First-principles data

1. ZnS0.9375Te0.0625/AlP0.9375Sb0.0625 on ZnS(110): HSE06 + spin-orbit coupling VBO (first layer − the second layer) -0.761 eV, calculated bandgap of the first layer 2.88 eV, calculated bandgap of the second layer 1.51 eV
2. interface of Pb0.5Ca0.5ZrO3 with SrSnO3, (001) orientation, at the in-plane lattice constant of LaScO3: a dielectric-dependent hybrid + spin-orbit coupling VBO (first layer − the second layer) 1.64 eV, calculated bandgap of the first layer 4.33 eV, calculated bandgap of the second layer 4.25 eV